DFT results

1. Ag2Br4Hg (No. 121), neutral interstitial Ar (Ar_i), 35-site supercell, all Δμ = 0 relative to the elemental phases: GGA-PBEsol formation energy E_f 0.74 eV
2. Al6As3GaP4 (No. 160), neutral Al vacancy (VAl) (site 3 of 6), 42-site supercell, all Δμ = 0 relative to the elemental phases: GGA-PBEsol (remark: doubtful) formation energy E_f 5.01 eV